Simulation summary

Q: What does transition-state theory on ωB97M-V//r2SCAN+rVV10 give for the reaction SiH3Me → SiH2Me* + H* (opening one of the surface's Si-O bonds; SiH3Me = methylsilane) on dehydrated amorphous SiO2 with 1.4 free OH groups per nm² and strained, exposed Si atoms (1.45 nm² periodic slab, gas held at 10 Pa) (remark: r2SCAN+rVV10 missed its lab check on sticking probabilities; one patch of a glass that a learned potential made; the slab has a lower form)?
A: The Arrhenius activation energy for reaction from the adsorbed state (250 °C) is 0.35 eV, the log10[k(250 °C)/s⁻¹] for the adsorbed precursor state reacting is 7.4, the log10 of the reverse rate constant in s⁻¹ at 250 °C is -3.4 and the log10 of forward reaction events per site per second at 250 °C, disregarding the reverse reaction is 0.2.